crystal; space group; functional; result
WMo2; P-3m1; r²SCAN; ρλ product along the least favorable axis 7.55 ×10⁻¹⁶ Ω m²
PdPtSe4; P2/m; r²SCAN+rVV10; "average partial charge on palladium by Bader partitioning 0.28 e; average partial charge on platinum by Bader partitioning 0.15 e; average partial charge on selenium by Bader partitioning -0.11 e"